At the r2SCAN+rVV10 level, AgCd2InS4 (Pmn21) shows a calculated minimum direct band gap of 1.22 eV. At the DFT-HSE06 level, 27R-SiC (R3m) shows a calculated minimum direct band gap of 4.20 eV. When SiC (cubic, F-43m) is measured, the smallest direct gap is 6.0 eV (300 K). At the r2SCAN+U level, Li4CrCl6F (F-43m) shows a calculated minimum direct band gap of 2.77 eV. At the DFT-HSE06 level, NaTl3Te2 (C2/m) shows a calculated minimum direct band gap of 1.33 eV. At the DFT-HSE06 level, SrMgCl4 (I41/a) shows a calculated minimum direct band gap of 6.62 eV. According to DFT-HSE06, CsPrCdTe3 (Cmcm) (remark: 4f levels left out) has a calculated minimum direct band gap of 2.27 eV. According to DFT-HSE06, K2Sn(BO3)2 (R-3m) has a calculated minimum direct band gap of 4.31 eV. According to DFT-HSE06, DyTiSbO6 (P312) (remark: 4f levels left out) has a calculated minimum direct band gap of 4.77 eV and a calculated SOC-corrected band gap of 4.63 eV. At the DFT-HSE06 level, CdTa2O6 (Pbcn) shows a calculated minimum direct band gap of 4.27 eV, a calculated SOC-corrected band gap of 4.25 eV, a density of 8.61 g cm⁻³ and a signed distance to the hull of all other phases (positive above) of 20 meV/atom. At the DFT-HSE06 level, CuSbS3 (P21/c) shows a calculated minimum direct band gap of 1.79 eV and a calculated SOC-corrected band gap of 1.71 eV. According to DFT-HSE06, Zn2Ge3O8 (P4332) has a calculated minimum direct band gap of 4.63 eV and a calculated SOC-corrected band gap of 4.58 eV. At the DFT-HSE06 level, K3AlO3 (C2/m) shows a calculated minimum direct band gap of 4.63 eV. According to DFT-HSE06, Ba2PrInTe5 (Cmc21) (remark: 4f levels left out) has a calculated minimum direct band gap of 1.31 eV. At the DFT-HSE06 level, BiMn2O5 (Pbam) shows a calculated minimum direct band gap of 2.83 eV. When BiMn2O5 (Pbam) is measured, the band gap is 1.2 eV (approximate value). At the DFT-HSE06 level, Mg2Zr5O12 (P-1) shows a calculated minimum direct band gap of 5.73 eV. According to DFT-HSE06, Ho2Be2GeO7 (P-421m) (remark: 4f levels left out) has a calculated minimum direct band gap of 6.37 eV.